Calculated properties

- Ir/Si(100)-p(2×2) (single adatom, clean surface with buckled dimers), allowing chemical reaction with the surface: PBEsol (remark: the same calculation in r2SCAN+rVV10 missed its lab check; an atom lies within the surface; it reacts with the surface, and a lower structure may well be missing) binding energy relative to the free atom (positive = bound) 7.50 eV
- a single Cu adatom on bare C54-TiSi2(001), including any reaction with the surface: PBEsol (remark: the same calculation in r2SCAN+rVV10 missed its lab check; may include a change of the surface itself; it reacts with the surface, and a lower structure may well be missing; the thin slab distorts; the surface is metastable, as it has a lower form) binding energy relative to the free atom (positive = bound) 4.06 eV
- a single Al adatom on bare GaN(10-10), unreacted with the surface: PBEsol (remark: the same calculation in r2SCAN+rVV10 missed its lab check) binding energy relative to the free atom (positive = bound) 2.95 eV
- a single Ta adatom on bare MgO(100), unreacted with the surface: rev-vdW-DF2 (remark: the same calculation in r2SCAN+rVV10 missed its lab check) binding energy relative to the free atom (positive = bound) 1.90 eV